{"compound": "a free-standing (010) film of 6 cation layers cut from polar orthorhombic (Pca21) ZrO2", "system": "polar axis c, 2×1 cell, bare, doped with 2 Gd for Zr and 1 O vacancy per 54 Å² cell, dopants in the middle layers", "method": "r2SCAN+rVV10", "remark": "not checked against measurements; the doped film is only metastable", "mean effective coordination number (ECoN) of Gd": 7.15, "average nearest-neighbor bond length of Gd [Å]": 2.326, "average Bader charge on the gadolinium atoms [e]": 2.12, "minimum distance between gadolinium atoms [Å]": 4.85, "shortest Gd–vacancy distance d(Gd–V_O) [Å]": 1.78, "mean bond-vector change far from the dopant atoms [Å]": 0.11}